Computed values

r2SCAN+rVV10 run on glassy SiBON (26.5 at.% Si, 11.3 at.% B, 46.6 at.% O and 15.5 at.% N) (remark: a learned potential made the glass) finished: density = 2.325 g cm⁻³, elastic modulus = 89.2 GPa, avg. CN of cations = 3.68, bond length (mean) = 1.597 Å, energy of formation from the elements = -2.31 eV atom⁻¹
r2SCAN run on glassy aluminum hafnium lanthanum oxide (Hf/(Al+Hf+La) = 0.29, La/(Al+Hf+La) = 0.24) (remark: a learned potential made the glass) finished: zero-frequency dielectric constant = 16.3
r2SCAN+rVV10 run on glassy indium zinc tin gallium oxide (Zn/(In+Zn+Sn+Ga) = 0.3, Sn/(In+Zn+Sn+Ga) = 0.14, Ga/(In+Zn+Sn+Ga) = 0.13) (remark: a learned potential made the glass) finished: density = 6.238 g cm⁻³, elastic modulus = 107 GPa, avg. CN of cations = 5.05, bond length (mean) = 2.066 Å, energy of formation from the elements = -1.74 eV atom⁻¹
r2SCAN run on glassy silicon phosphorus titanium boron oxide (P/(Si+P+Ti+B) = 0.28, Ti/(Si+P+Ti+B) = 0.15, B/(Si+P+Ti+B) = 0.07) (remark: a learned potential made the glass) finished: zero-frequency dielectric constant = 5.57
r2SCAN run on melt-quenched amorphous Zr-Al-Fe (16 at.% Al and 7 at.% Fe, balance Zr) (remark: a learned potential made the glass) finished: density = 6.123 g cm⁻³, mean coordination = 12.3, bond length (mean) = 3.112 Å, energy of formation from the elements = -0.0519 eV atom⁻¹
r2SCAN+rVV10 run on glassy aluminum magnesium oxide (Al₀.₉Mg₀.₁O₁.₄₅) (remark: a learned potential made the glass) finished: density = 3.128 g cm⁻³, elastic modulus = 154 GPa, avg. CN of cations = 4.51, bond length (mean) = 1.826 Å, energy of formation from the elements = -3.21 eV atom⁻¹
r2SCAN run on glassy silicon aluminum calcium oxide (Al/(Si+Al+Ca) = 0.33, Ca/(Si+Al+Ca) = 0.09) (remark: a learned potential made the glass) finished: zero-frequency dielectric constant = 5.88
r2SCAN+rVV10 run on glassy indium zinc germanium oxide (Zn/(In+Zn+Ge) = 0.32, Ge/(In+Zn+Ge) = 0.23) (remark: a learned potential made the glass) finished: density = 5.893 g cm⁻³, elastic modulus = 92.8 GPa, avg. CN of cations = 4.92, bond length (mean) = 2.037 Å, energy of formation from the elements = -1.72 eV atom⁻¹
r2SCAN run on glassy HZO (Hf:Zr = 57:43) (remark: a learned potential made the glass) finished: zero-frequency dielectric constant = 22.4
r2SCAN with HSE06's shift run on glassy aluminum yttrium silicon oxide (Y/(Al+Y+Si) = 0.4, Si/(Al+Y+Si) = 0.08) (remark: a learned potential made the glass) finished: theoretical Eg (Tauc) = 5.87 eV, refractive index (633 nm) = 1.771
r2SCAN run on glassy hafnium aluminum oxide (Hf₀.₈₈Al₀.₁₂O₁.₉₄) (remark: a learned potential made the glass) finished: zero-frequency dielectric constant = 18.1
r2SCAN+rVV10 run on glassy titanium hafnium tungsten tantalum oxide (Hf/(Ti+Hf+W+Ta) = 0.31, W/(Ti+Hf+W+Ta) = 0.15, Ta/(Ti+Hf+W+Ta) = 0.09) (remark: a learned potential made the glass) finished: density = 6.333 g cm⁻³, elastic modulus = 107 GPa, avg. CN of cations = 5.66, bond length (mean) = 1.981 Å, energy of formation from the elements = -3.18 eV atom⁻¹